Computed values

| Crystal | Symmetry | System | Functional | Energy relative to the unstrained cell [meV/atom] | Uniaxial stress, positive in tension [GPa] |
|---|---|---|---|---|---|
| rhombohedral ordered Mg0.5Zn0.5O | #160 | uniaxial strain ∥ [11-20]: -4.5% | PET-OMat-S+D3(BJ) (machine-learned potential) | 10.24 | -6.230 |